At the HSE06 level, the In<sub>4</sub>SbSe<sub>3</sub> (100) surface (space group I4/mmm) (8.8 Å thick film) (remark: doubtful: it includes the strain energy of another functional's geometry) shows a surface energy per unit area of 0.3 J/m2.
According to PBEsol, the InPd<sub>2</sub> (010) surface (space group Pnma) (8.4 Å thick film) has a DOS within ~0.2 eV of E<sub>F</sub> of 0.440 states/eV per atom.
At the PBEsol level, Nb<sub>2</sub>Ta<sub>3</sub>W<sub>5</sub> (space group P2/m) (remark: doubtful) shows a DOS within ~0.2 eV of E<sub>F</sub> of 0.645 states/eV per atom.
At the PBEsol level, neutral Cu<sub>i</sub> in MnSn<sub>4</sub>Te<sub>5</sub> (space group I4) (30-atom supercell) (remark: not the ground state) shows a largest displacement of a host atom of 0.665 Å.
According to MACE-MPA-0 (machine-learned potential), Ca<sub>3</sub>Zn<sub>4</sub> (space group Immm) has a bulk elastic modulus of 33 GPa.
According to r2SCAN, a neutral O interstitial in HfZr2N (space group Immm) (36-atom cell, from the pure elements) has a formation energy E<sub>f</sub> of -5.4 eV.
At the PBEsol level, the Hg<sub>3</sub>S<sub>2</sub>Se (010) surface (space group Cmc2<sub>1</sub>) (10.9 Å thick film) shows a surface energy per unit area of 0.2 J/m2.
According to r2SCAN, the Ba<sub>6</sub>CaSr<sub>8</sub> (0001) surface (space group R-3) (8.5 Å thick film) has a vacuum work function of 2.6 eV.
According to PET-OMat-S (machine-learned potential), the Br<sub>5</sub>In<sub>2</sub>K<sub>3</sub> (110) surface (space group I4/mmm) (9.8 Å thick film) has a surface energy per unit area of 0.1 J/m2.
According to LDA, the full-Heusler AlMn<sub>2</sub>Ti (110) surface (4.2 Å thick film) (remark: doubtful) has a DOS within ~0.2 eV of E<sub>F</sub> of 1.128 states/eV per atom, a spin polarisation in the vicinity of the Fermi level of -49.99 % and a maximum local spin moment of 3.023 μ_B.
According to vdW-DF-cx, La<sub>Mo</sub> in α-MoTe<sub>2</sub> (sublattice concentration 1/8) (remark: doubtful: the moment doesn't fit the electron count, so bands are partly filled on this k-mesh) has a computed E<sub>gap</sub> (HOMO-LUMO) of 0.000 eV.
According to rev-vdW-DF2, HfScZr<sub>6</sub> (space group P-6m2) has a DOS within ~0.4 eV of E<sub>F</sub> of 1.004 states/eV per atom.
According to HSE06, the (11-20) surface of PdPbF6 (space group R-3m) (7.3 Å film) has a computed direct band gap of 3.936 eV.
At the HSE06 level, the BaPdSr<sub>3</sub> (110) surface (space group Cmc2<sub>1</sub>) (7.4 Å thick film) shows a computed bandgap energy of 0.0 eV.
According to HISS, the (11-20) surface of SnGe4Se4Te (space group R3m) (8.0 Å film) has a computed direct band gap of 1.469 eV.
At the HSE06 level, a slab cut parallel to the (110) plane of AuCuLa<sub>2</sub> (approximately 8 Å thick, indexed in the unit cell of the ordered structure) shows a computed bandgap energy of 0.0 eV.
At the r2SCAN level, the GaMnRh<sub>2</sub> (110) surface (space group Fm-3m) (10.6 Å thick film) shows a vacuum work function of 4.6 eV.
At the OFR2 level, TiNb3C2N2 (space group I4/mmm) shows a DOS within ~0.2 eV of E<sub>F</sub> of 0.410 states/eV per atom.
According to HSE06, the AlCu<sub>5</sub>Ni<sub>2</sub>Pt<sub>2</sub> (100) surface (space group C2) (6.3 Å thick film) has a computed bandgap energy of 0.0 eV.
At the HSE06 level, the Hf<sub>3</sub>OZn (110) surface (space group Cmcm) (6.4 Å thick film) shows a vacuum work function of 3.6 eV.
At the EAM (force field) level, FePdNi (space group I4mm) shows a bulk elastic modulus of 149 GPa.
According to r2SCAN+SOC, the Ca<sub>2</sub>CuLa (110) surface (space group P4mm) (5.1 Å thick film) has a vacuum work function of 2.8 eV.
At the PET-OMat-S (machine-learned potential) level, Al<sub>3</sub>Ru<sub>5</sub>Ti<sub>2</sub> (space group P2/m) shows a bulk elastic modulus of 199 GPa.
According to LDA, Hf<sub>2</sub>N<sub>6</sub>W<sub>3</sub>Zr (space group P3) (remark: doubtful: it includes the strain energy of another functional's geometry) has a mixing enthalpy with respect to P-6 HfWN<sub>2</sub> and P-6 ZrWN<sub>2</sub> of 2.456 meV per atom.